Calculated properties

r2SCAN+D3(BJ) gives neutral interstitial selenium (Seᵢ) in PtSnZr₂Se₈ [P3m1] (36-atom supercell) a displacement d_max of the most displaced host atom of 1.165 Å.
GGA-PBEsol predicts that a neutral cobalt vacancy (VCo) (9-fold site) in In₄Co₂Sc₃ [P6̄] (27-atom host supercell, chemical potentials taken from the elemental phases) has a formation energy E_f of 1.33 eV.